formula & symmetry & case & method & result \\
\hline
copper & Fm-3m & S interstitial at the 60° 1/2⟨110⟩ dislocation, Burgers vector 1/2⟨110⟩, line along ⟨110⟩, glide plane (111), one defect per 7.6 Å of line & GGA-PBEsol & distance from S to its nearest atom (in the bulk) 2.07 Å; Löwdin charge of S (in the bulk) -0.63 e \\
gallium arsenide & F-43m & S substituting for As at the Ga core of a 30° Shockley partial, Burgers vector 1/6⟨112⟩, line along ⟨110⟩, glide plane (111), core structure: glide set, with its core atoms paired along the line, one defect per 16.0 Å of line & r²SCAN & distance from S to its nearest atom (at the core, charge +1) 2.42 Å; Löwdin charge of S (at the core, charge +1) -0.09 e; distance of its best site from the core's centre (charge +1) 3.1 Å; excess Voronoi volume of its best site in the clean core (charge +1) -0.4 % \\
rhodium metal & Fm-3m & S interstitial at the 60° 1/2⟨110⟩ dislocation, Burgers vector 1/2⟨110⟩, line along ⟨110⟩, glide plane (111), one defect per 8.0 Å of line & GGA-PBEsol & distance from S to its nearest atom (at the core) 2.14 Å; Löwdin charge of S (at the core) 0.34 e; distance of its best site from the core's centre 4.8 Å; excess Voronoi volume of its best site in the clean core 5.6 % \\
molybdenum & Im-3m & substitutional S on the Mo site at the 1/2⟨111⟩ screw dislocation, Burgers vector 1/2⟨111⟩, line along ⟨111⟩, one defect per 8.1 Å of line & GGA-PBEsol & distance from S to its nearest atom (at the core) 2.55 Å; Löwdin charge of S (at the core) -0.08 e; distance of its best site from the core's centre 1.7 Å; excess Voronoi volume of its best site in the clean core 3.3 % \\
GaN & P63mc & S on N's site at the threading screw (c-type) dislocation, Burgers vector [0001], line along [0001], lowest core structure found, one defect per 10.4 Å of line & r²SCAN & distance from S to its nearest atom (at the core, charge +1) 1.7 Å; Löwdin charge of S (at the core, charge +1) 0.36 e; distance of its best site from the core's centre (charge +1) 0.3 Å; excess Voronoi volume of its best site in the clean core (charge +1) -3.9 % \\
tungsten & Im-3m & substitutional S on the W site at the 1/2⟨111⟩ screw dislocation, Burgers vector 1/2⟨111⟩, line along ⟨111⟩, one defect per 8.2 Å of line & GGA-PBEsol & distance from S to its nearest atom (at the core) 2.52 Å; Löwdin charge of S (at the core) -0.02 e; distance of its best site from the core's centre 1.7 Å; excess Voronoi volume of its best site in the clean core 3.4 % \\